We ran HSE06 on ordered Mg$_{0.6}$Zn$_{0.4}$O [R$\bar{3}$m] (at 2 GPa) and found that its computed band gap is 4.08 eV.